Simulation summary

Formula	Symmetry	System	experiment	Theory	Remark	Result
MoWO4	Pc	-	-	SevenNet-l3i5 (machine-learned potential)	doubtful: it relaxed to a cell whose proportions differ from the given one's by over 8%	lowest optical-branch frequency at the BZ center (negative for an imaginary mode) 77.90 cm⁻¹
W2MoS3Se3	-	sheet, +1% biaxial strain in its plane	-	GLLB-SC	doubtful	hole conductivity effective mass (directional harmonic mean) 0.462 mₑ
K2Se5	P212121	-	-	PET-OMat-S (machine-learned potential)	doubtful: it relaxed to a cell whose proportions differ from the given one's by over 8%	enthalpy of formation -0.58 eV per atom
NbWO4	Cm	-	-	PBE+D3(BJ)	-	length of lattice vector a 9.972 Å; b lattice parameter 2.890 Å; c 5.028 Å; theoretical density 7.928 g/cm3; ⟨d_NN⟩ 2.034 Å; interaxial angle β in the conventional cell 99.90 °
TaNbN2	P2/m	at 6 GPa	-	LAK	-	average volume per atom 11.1 Å³ per atom
Ba2CuTe3	P-6	-	-	PBEsol	-	length of lattice vector a 7.886 Å; c 5.223 Å; theoretical density 4.256 g/cm3; ⟨d_NN⟩ 2.781 Å; shortest Cu–X distance (X in the first shell) 2.483 Å; longest center-to-vertex distance in the Cu coordination polyhedron 2.483 Å
ε-GaTe	P-6m2	-	GaTe (C2/m): band gap = 1.69 eV (298 K)	HSE06@PBE	-	calculated E_gap 0.69 eV
HfZrN2	C2/m	uniaxial strain ∥ [001]: -1.5%	-	PBE	-	longest center-to-vertex distance in the N coordination polyhedron 2.305 Å; mean ε_trans 0.327 %
BaPbP	P-6m2	-	-	PBE	-	average volume per atom 32.7 Å³ per atom
LuPdIn	P-62m	-	-	r2SCAN	-	average volume per atom 20.8 Å³ per atom
Ba2Ta2O7	Imma	+0.75% equibiaxial strain in (010)	-	PBE	-	calculated lowest direct band-gap energy E_dir 3.208 eV
ScInN2	R-3m	-	-	PBE	-	hole conductivity effective mass (directional harmonic mean) 0.412 mₑ; shear modulus (VRH average) 101.1 GPa; E_VRH 255.0 GPa; C11 356.3 GPa; C12 102.3 GPa
γ-CsPbI3	Pnma	-	-	PBE	-	calculated lowest direct band-gap energy E_dir 2.552 eV
fluorite-type Al2Cu	Fm-3m	-3% equibiaxial strain in (001)	-	PBEsol	-	lowest optical-branch frequency at the BZ center (negative for an imaginary mode) 260.7 cm⁻¹
CdZnO2	P-4m2	-1.5% uniaxial strain along [100]	-	PBE	-	average volume per atom 14.3 Å³ per atom
shandite-type Ni3Sn2S2	R-3m	+3% biaxial strain in the (11-20) plane	-	r2SCAN	-	electronic density of states near the Fermi level (within about 0.2 eV) 0.483 states/eV per atom